Compound  Space group  Method  Average DOS within approximately ±0.4 eV of the Fermi level [states/eV per atom]  Energy of mixing ΔE_mix (reference states: NbPd3 and NbPt3, both in space group I4/mmm) [meV atom⁻¹]
orthorhombic Nb2PdPt5  C222  HISS  0.324  -6.401